| Compound | Space group | Case | Theory | Remark | Result |
|---|---|---|---|---|---|
| ZrO2:Sc (Pca2₁, 6.25% cation-site substitution, 1.56% of O sites vacant for charge balance) | - | -2% biaxial strain relative to the polar phase's (111) plane, lowest-energy orientation for this phase, one Zr30Sc2O63 SQS cell | PBEsol | not checked against measurements | energy referenced to the polar Pca21 film -1.0 meV per formula unit |
| amorphous InGaZnO4 with 6.9 OH per nm² | - | reaction O-Zr(NEtMe)3* + H2O → O-Zr(NEtMe)2(OH)* + HNEtMe (co-reactant's ligand exchange; following O-H* + Zr(NEtMe)4 → O-Zr(NEtMe)3* + HNEtMe; the grafted Zr is bonded to one O and one OH of the surface), 1.16 nm² cell | RPBE//r²SCAN+rVV10 | r2SCAN+rVV10 missed its lab check on barriers; a barrierless path may exist; a lower path may exist; one patch of a glass that a learned potential made | activation energy with respect to the adsorbed reactant 0.24 eV; saddle-point energy relative to the separated reactants 0.78 eV; Ea,rev (from adsorbed products) 1.33 eV; overall activation energy, largest rise from any state to a later one, with desorption included 0.78 eV |
| gas-phase electron-impact dissociative ionization CoOF2 + e⁻ → O⁺ + CoF2 + 2e⁻ | - | - | B2GP-PLYP-D3(BJ)//ωB97X-D3(BJ) | not checked against measurements | thermochemical threshold Eth(0 K) 16.07 eV |
| InAl7N8 | Cm | interstitial Cr, an ordered alloy | r²SCAN with HSE06 band edges | a lower state may be missing; an unsure finite-size correction; such peaks were too low in GaN | emission peak energy for radiative electron capture in charge state +3 1.73 eV |
| the reaction SiH2OC(CH3)(CHC(CH3)(O))* → acac* + SiH2* on Ru/Si-terminated CsCl-type RuSi(110) | - | acac: acetylacetonate | RPBE//rev-vdW-DF2 | - | energy barrier for the surface reaction from the adsorbed initial state 1.03 eV |
| loss of a C atom from CCHCHCHCC* to the Al/Sc-terminated Al3Sc(111) surface, leaving CCHCHCHC* + C* | - | - | r²SCAN+rVV10//rev-vdW-DF2 | not checked against measurements; an adsorbed atom has sunk below the surface | reaction energy at infinite separation of the adsorbed species -0.60 eV |
| gaseous Mo(NtBu)H⁻ | - | triplet, anion of: (tert-butylimido)hydridomolybdenum | ωB97X-D3(BJ) | a ground state's spin is unsure | interatomic distance d(Mo-N) 1.740 angstrom; r(Mo-H) (center to ligand) 1.831 angstrom; H-Mo-N bond angle 140 degrees |
| Si(001)-2x1:H | - | reaction SiCl2(g) + H* → SiHCl2* (insertion in a surface bond) at a surface Si atom, 2.36 nm² supercell | transition-state theory on ωB97M-V//r²SCAN+rVV10 | not checked against measurements | base-10 logarithm of the rate constant (s⁻¹) at 800 °C, with the adsorbed state as the initial state 8.6; base-10 logarithm of the rate constant (s⁻¹) at 1000 °C, with the adsorbed state as the initial state 9.2 |
| gas-phase reaction Si(NMe2)3(OtBu) → Si(NMe2)3(OH) + Me2C=CH2 | - | - | transition-state theory on ωB97M-V//PBE0-D3(BJ) | not checked against measurements | log10(k∞/s⁻¹) at 200 °C -12.5; log10(k∞/s⁻¹) at 300 °C -7.9; log10(k∞/s⁻¹) at 400 °C -4.6 |
| gas-phase dissociative electron attachment e⁻ + SnH(OMe) → SnH⁻ + OCH3 | - | - | PBE0-D3(BJ)//ωB97X-D3(BJ) | not checked against measurements | thermochemical threshold Eth(0 K) 1.89 eV |
| gas-phase electron-impact dissociative ionization e + SnFI2 → SnFI⁺ + I + 2e | - | - | ωB97M-V//ωB97X-D3(BJ) | not checked against measurements | thermochemical threshold Eth(0 K) 9.86 eV |
| wurtzite gallium(III) nitride | - | hafnium substitutional on gallium (Hf_Ga), +1 charge state, 1 × 10²⁰ defects per cm³, excluding phonon scattering by free carriers | r²SCAN + T-matrix and Boltzmann transport | this method missed its lab check on dopants that give free carriers; the defect's scattering is probably a little low | average rate of phonon scattering by defects at 1 THz 0.20 ns⁻¹; average rate of phonon scattering by defects at 1.5 THz 1.3 ns⁻¹; average rate of phonon scattering by defects at 2 THz 6.0 ns⁻¹; average rate of phonon scattering by defects at 3 THz 120 ns⁻¹; average rate of phonon scattering by defects at 4 THz 81 ns⁻¹; average rate of phonon scattering by defects at 6 THz 34 ns⁻¹ |
| gaseous SiMe3(NC4H8) | - | name: trimethyl(pyrrolidino)silane | ωB97X-D3(BJ) | - | ZPVE 6.312 eV |
| ZrSi2 (zirconium disilicide) | Cmcm | antisite mixing between the sublattices, LRO parameter 0.89, ordered = 1, random = 0, no phonons, orientation-averaged | PBEsol + Kubo-Greenwood | not checked against measurements | ρ0 149 μΩ·cm |
| methylated a-SiO2 representing SiOCH, with surface densities of 2.8 nm⁻² for Si-CH3 and 1.4 nm⁻² for OH | - | reaction O-H* + hexyne → O-(hexyne·H)* (hexyne = 3-hexyne), surface cell area 1.45 nm² | rev-vdW-DF2//r²SCAN+rVV10 | r2SCAN+rVV10 missed its lab check on barriers; one patch of a glass that a learned potential made; the slab may have a lower form | energy barrier with respect to the adsorbed state 1.90 eV; ETS − E(separated reactants) 1.18 eV |
| amorphous indium-zinc oxide (1:3 In:Zn) | - | In atom (bonded to 6 O; 3.77 Å from the defect) at an O vacancy holding one H (charge -1; as H on metal; the missing O was bonded to 4 Zn; nearest metals Zn at 1.3 Å, Zn at 1.7 Å, Zn at 1.7 Å, Zn at 2.8 Å and In at 3.3 Å) | LAK on r²SCAN geometries | such values missed their lab check, which had only other elements; a learned potential made the glass; it may ionize in a larger cell; metals trap two of the electrons, and in HSE06 such forms are almost never as stable as charge +1; includes a lasting rearrangement of the glass | ¹¹⁵In C_Q -123 MHz |